Computed values

r²SCAN run on AgPd4O8 (No. 166) finished: average Ag Bader charge = 0.84 e, average Pd Bader charge = 1.41 e, average O Bader charge = -0.81 e
r²SCAN run on Sc4Rh2Ga (No. 166) finished: average Sc Bader charge = 1.48 e, average Rh Bader charge = -2.39 e, average Ga Bader charge = -1.14 e
r2SCAN+rVV10 run on Cs8Au3HBr4 (R-3m) finished: average Cs Bader charge = 0.81 e, average Au Bader charge = -0.78 e, average H Bader charge = -0.78 e, average Br Bader charge = -0.83 e
r²SCAN run on BaScGa2 (No. 123) finished: average Ba Bader charge = 1.06 e, average Sc Bader charge = 1.44 e, average Ga Bader charge = -1.25 e
r²SCAN run on Li2ReO3 (No. 167) finished: average Li Bader charge = 0.89 e, average Re Bader charge = 2.17 e, average O Bader charge = -1.32 e
r²SCAN run on Cu8Sn (No. 139) finished: average Cu Bader charge = -0.04 e, average Sn Bader charge = 0.30 e
r²SCAN run on BaNiGe (C2/m) finished: average Ba Bader charge = 1.23 e, average Ni Bader charge = -0.44 e, average Ge Bader charge = -0.79 e
r²SCAN run on LaRhSn5 (P4/mmm) finished: average La Bader charge = 1.37 e, average Rh Bader charge = -0.84 e, average Sn Bader charge = -0.11 e